Within r2SCAN, the (010) surface of RhSbO4 in P21/c (6.9 Å film) (remark: doubtful: this method may have relaxed the cell to another structure than the given one) is found to have an E_vac − E_CBM of 6.0 eV.
Within r2SCAN, substitutional Bi on the Sn site (Bi_Sn) (site 2 of 3) in trigonal Sn₃Ge₃Se₅Te in #156 (1 in 9) is found to have an a of 4.075 Å, a lattice parameter c of 22.23 Å, an average distance from the dopant site to its 6 nearest neighbors of 3.140 Å and a ΔV_atom/V_atom of -0.346 %.
A (010) slab of monoclinic Cu₂CdSiSe₃Te in #8 (12.3 Å film) was studied in HSE06, where its theoretical band-gap energy equals 2.0 eV.
Within r2SCAN+rVV10, substitutional Fe on the Pd site (Fe_Pd) in tetragonal Ti₂Pd₂Ni₂InAl in #115 (1 in 8) is found to have a substitution energy E_sub of 1.1 eV.
Substitutional Ga on the Nb site (Ga_Nb) (site 3 of 3) in tetragonal BaNb₇O₉ in #123 (1 in 14) was studied in PBEsol, where its DOS within ~0.4 eV of EF equals 0.275 states/eV per atom.
Within r2SCAN, Si8C2Sn5Ge in Amm2 is found to have a calculated density of 4.451 g/cm³, a mean NN distance of 2.226 Å, an a of 7.872 Å, a b of 7.787 Å, a lattice parameter c of 11.14 Å and an average distance from Ge to its 4 nearest neighbors of 2.478 Å.
Within PBEsol, a (101) slab of tetragonal LaAuO in #129 (3.5 Å film) is found to have an E_vac − E_CBM of 2.6 eV.
Within optB86b-vdW, hexagonal Ti₃Ir₂NiGa₃ in #189 (remark: doubtful: it includes the strain energy of another functional's geometry) is found to have a ΔEf of -0.8 eV/atom.
Within PBEsol, a neutral Li interstitial in Ba3Sc2O7 in I4/mmm (60-atom cell) (remark: doubtful: a missing or small moment may come from starting with too little spin, or none) is found to have a DOS within ~0.4 eV of EF of 0.896 states/eV per atom.
Within r2SCAN, a (110) slab of tetragonal LaCoPdSb₂ in #129 (4.5 Å film) is found to have a WF of 3.8 eV.
Within MACE-MPA-0 (machine-learned potential), a (112̄0) slab of rhombohedral YScCS in #160 (8.9 Å film) is found to have a γ_surf of 1.6 J/m^2.
Within PBEsol, monoclinic K₂H₂VOF₅ in #15 is found to have an a of 9.657 Å, a b of 8.032 Å and a lattice parameter c of 7.736 Å.
A (010) slab of monoclinic SnSi₆C in #8 (3.6 Å film) was studied in r2SCAN, where its ionisation energy equals 4.9 eV.
Within r2SCAN, monoclinic Ca₄Zn₄AsP₃H₄ in #8 is found to have a hole effective mass (harmonic mean over directions) of 0.408 m₀ and a mixing enthalpy with respect to P63mc CaZnPH and P63mc CaZnAsH of 1.848 meV atom⁻¹.
Within HSE06, substitutional Te on the Sb site (Te_Sb) (next to 3 Al and 1 Ga) in monoclinic Ga₃Al₅As₆Sb₂ in #8 (1 in 6) (remark: doubtful) is found to have a theoretical widest gap in the density of states around EF of 0.966 eV.
Within HSE06, a (110) slab of cubic Cs₂OsCl₆ in #225 (10.8 Å film) (remark: doubtful: this k-mesh is coarse for a metal) is found to have an ionisation energy of 6.3 eV.
Within HSE12, CoPdSb2 in P-3m1 is found to have a theoretical band-gap energy of 0.0 eV.
Within PBEsol, neutral In on the P site (In_P) (site 4 of 7) in rhombohedral InGa₆P₇ in #160 (42-atom cell, from the pure elements) (remark: doubtful) is found to have a ΔEf of 3.0 eV.
A sheet of In2Sb4Te9 in Cm (1 layer) was studied in HSE06+D3, where its energy of cleavage equals 0.2 J/m^2.
Within MVS, monoclinic Mn₂Ta₂O₇ in #12 (remark: not the ground state) is found to have a conduction-band effective mass of 1.84 m₀.
Within MGGAC, orthorhombic Ag₅Pd₃Al in #44 is found to have a DOS within ~0.4 eV of EF of 0.279 states/eV per atom.
NaCuCd4In2S8 in Amm2 was studied in LDA, where its hole effective mass (harmonic mean over directions) equals 0.358 m₀.
Within HISS, a (010) slab of orthorhombic Na₃Sr₂CaSb₂Bi in #38 (20.9 Å film) is found to have a theoretical band-gap energy of 1.0 eV.
Fr2VOF5 in I4mm was studied in r2SCAN+rVV10 (remark: doubtful), where its hole effective mass (harmonic mean over directions) equals 5.435 m₀.
Within PBEsol, orthorhombic Nb₃Ru in #71 is found to have a DOS within ~0.2 eV of EF of 0.613 states/eV per atom and an average vF of 5.412 10⁵ m/s.
Within r2SCAN, neutral Fr on the Rb site (Fr_Rb) in cubic Fr₂RbBiF₆ in #225 (40-atom cell) is found to have a mean outward NN displacement Δr around the defect of 0.051 Å and a largest displacement of a host atom of 0.051 Å.
A (101) slab of tetragonal Ta₂Pt in #139 (13.7 Å film) was studied in TM, where its DOS within ~0.2 eV of EF equals 0.808 states/eV per atom.
A (100) slab of orthorhombic LaAuZn₂Si in #44 (12.7 Å film) was studied in r2SCAN+SOC (remark: doubtful: it includes the strain energy of another functional's geometry), where its γ_surf equals 1.3 J/m^2.
Within r2SCAN, substitutional Hf on the Ir site (Hf_Ir) in hexagonal IrAl₃ in #194 (5.56% Hf) is found to have an a of 4.285 Å, a lattice parameter c of 7.806 Å, an average distance from the dopant site to its 11 nearest neighbors of 2.691 Å and a ΔV_atom/V_atom of 1.501 %.
Within HSE06+D3(BJ), a neutral Se vacancy defect (Vac_Se) (site 1 of 4) in monoclinic SnPt₂S₂Se₄ in #8 (36-atom cell) is found to have a theoretical HOMO-LUMO gap of 0.720 eV.
orthorhombic Ti₃Pd₃GeSi₂ in #44 was studied in HSE06, where its photon energy at which the absorption coefficient reaches 10 μm⁻¹ equals 1.918 eV, its reflectance at 589 nm equals 58.49 %, its index of refraction n for 589 nm light equals 6.936, its k (589 nm) equals 1.962, its index of refraction n for 193 nm light equals 2.040 and its k (193 nm) equals 2.488.
Substitutional Nb on the Si site (Nb_Si) in fluorite-type CoSi₂ in #225 (1 in 16) was studied in HSE06, where its DOS within ~0.4 eV of EF equals 0.297 states/eV per atom.